Calculated properties

D022 TaPd₃ [I4/mmm, No. 139]; vdW-DF3-opt1; density of states within about 0.4 eV of the Fermi energy: 0.405 states/eV per atom
rocksalt lead polonide; HSE12s; theoretical energy band gap: 0.62 eV
Zr₂GaN [P6₃/mmc, No. 194], neutral Gaᵢ center, 32-atom cell; mBEEF; density of states within about 0.4 eV of the Fermi energy: 0.361 states/eV per atom
SiSSe [Cmmm, No. 65]; HSE12s; theoretical width of the largest electronic gap close to E_F: 3.134 eV; theoretical gap between the highest occupied and lowest unoccupied levels: 3.134 eV
K3NbSe2Te2 [Fmm2], neutral K vacancy (next to 4 Se and 2 Te), 32-atom cell; r2SCAN meta-GGA; average outward movement of the atoms coordinating the defect site: 0.089 Å; greatest distance moved by any host atom: 0.212 Å
Y₄HfN₅ (110) surface [I4/m, No. 87], 21.3 Å film; PET-OMAD-S (machine-learned potential); surface energy per unit area: 1.75 J/m2
NiSnSb (100) surface [Pmn2₁, No. 31], 10.3 Å film; HSE06 hybrid DFT; density of states within about 0.2 eV of the Fermi energy: 0.419 states/eV per atom
WMnPd14 [P4/mmm], neutral W-on-Pd antisite (site 4 of 5), 32-atom cell; HISS (remark: doubtful: the cells may be in different spin or electronic states, so their differences needn't come from the stated change); density of states within about 0.4 eV of the Fermi energy: 0.476 states/eV per atom; spin polarisation in the vicinity of the Fermi level: -6.63 %; M_tot per cell: 8.072 μB
CaLa₂Pt₂ (100) surface [P4/mbm, No. 127], 7.9 Å film; HSE06 hybrid DFT; workfunction: 2.69 eV
Al6AsSb5 [Cm], Te substituting for Sb (site 4 of 5), 1 in 30; HSE06 hybrid DFT (remark: doubtful: it includes the strain energy of another functional's geometry); energy of substitution: 0.57 eV
Ni₆InSb [P-6m2, No. 187], neutral Vac_{Ni} center (site 1 of 2), 24-atom cell, from the pure elements; r2SCAN+rVV10; formation energy: 0.79 eV
LaB3O6 [C2/c]; DFT (PBEsol); theoretical width of the largest electronic gap close to E_F: 4.857 eV; theoretical gap between the highest occupied and lowest unoccupied levels: 4.857 eV
ordered GaP₀.₇₅Sb₀.₂₅ [I-42m, No. 121]; rMS-RPBEl; theoretical width of the largest electronic gap close to E_F: 1.145 eV; theoretical gap between the highest occupied and lowest unoccupied levels: 1.145 eV
YAg2GaAl [P4/nmm]; r2SCAN meta-GGA; theoretical energy band gap: 0.00 eV
Sr₂Pt₄Ga₃As [C222, No. 21], Ni_{Pt} center (site 1 of 3), 1 in 12; r2SCAN+rVV10 (remark: doubtful: the cells may differ in a second way, such as a distortion that only some of them made, so their differences needn't come from the stated change); density of states within about 0.4 eV of the Fermi energy: 0.407 states/eV per atom
Ni₂CuAl₄ [R3m, No. 160]; DFT-LDA; density of states within about 0.2 eV of the Fermi energy: 0.446 states/eV per atom
Ag₃Te₂ (001) surface [P-42₁m, No. 113], 10.2 Å film; r2SCAN meta-GGA; density of states within about 0.2 eV of the Fermi energy: 0.621 states/eV per atom
TaNiP [Pnma, No. 62], neutral Vac_{Ta} center, 24-atom cell, from the pure elements; HSE06 hybrid DFT (remark: doubtful: it includes the strain energy of another functional's geometry); formation energy: 1.74 eV
Mg3Y2Cu [R-3m]; r2SCAN+SOC; density of states within about 0.4 eV of the Fermi energy: 0.814 states/eV per atom
ZrWO₄ [I4₁/amd, No. 141]; DFT (PBEsol); average volume per atom: 10.3 Å^3/atom
Ga₅P₂As₂Sb (100) surface [C2, No. 5], 17.9 Å film; TM (remark: doubtful: it includes the strain energy of another functional's geometry); surface energy per unit area: 1.03 J/m2
Ca₃AgIn₂ (110) surface [P4/mmm, No. 123], 13.1 Å film; DFT (PBEsol); workfunction: 3.24 eV
TaMo10 [C2/m], (110) surface, 12.4 Å film; r2SCAN meta-GGA; density of states within about 0.2 eV of the Fermi energy: 0.698 states/eV per atom
AgCuAl₂Te₄ [I-42m, No. 121]; DFT (PBEsol); directional harmonic mean hole mass ⟨1/m_h*⟩⁻¹: 0.204 m₀; G_VRH: 20.55 GPa; Young's modulus (Voigt–Reuss–Hill average): 54.73 GPa; C11: 71.45 GPa; C12: 46.54 GPa; C13: 45.07 GPa
Ni₄AuAl₃ [P4/mmm, No. 123], Zn_{Al} center (site 1 of 3), 1 in 12; HSE06 hybrid DFT; energy of substitution: 1.07 eV
AlGa3Sb4O16 [C2]; DFT (PBEsol) (remark: doubtful); directional harmonic mean hole mass ⟨1/m_h*⟩⁻¹: 2.628 m₀
TiSnPt₂S₈ [P3m1, No. 156], neutral Vac_{Pt} center (site 1 of 2), 36-atom cell; r2SCAN meta-GGA (remark: doubtful: the moment doesn't fit the electron count, so bands are partly filled on this k-mesh); M_tot per cell: 2.768 μB; largest local magnetic moment (spin contribution): 0.461 μB
Ti₂PdN (11-20) surface [R-3m, No. 166], 4.4 Å film; r2SCAN meta-GGA; mean NN distance: 2.154 Å; z_max − z_min of the slab's atomic positions: 2.894 Å; minimum distance between any two atoms: 1.937 Å
Ba₃SrRh₄Co₄Sn₈ [I4mm, No. 107]; r2SCAN meta-GGA; formation energy from the elements: -0.33 eV atom⁻¹
Sn₂GeS₂Se₄ [C2/m, No. 12], freestanding sheet, 1 layer; HSE06+D3; electron affinity: 5.20 eV
Cs₂BaThS₄ [P2/m, No. 10], As_{S} center (next to 1 Th), 25% As; HSE06 hybrid DFT (remark: doubtful); theoretical width of the largest electronic gap close to E_F: 1.101 eV; M_tot per cell: 0.333 μB; largest local magnetic moment (spin contribution): 0.120 μB
In5Ge, (010) film, about 8 Å thick; DFT-LDA; workfunction: 4.14 eV